TaRhNi4 in F-43m, no. 216, +1% (111) biaxial strain; hybrid DFT (HSE06); volume: 12 Å³/atom
Rb2TeO2F4 in I4/m, no. 87, uniaxial strain ∥ [100]: -1.5%; evGW@r2SCAN; computed smallest direct gap: 8.524 eV; median energy of the optical transitions: 18.81 eV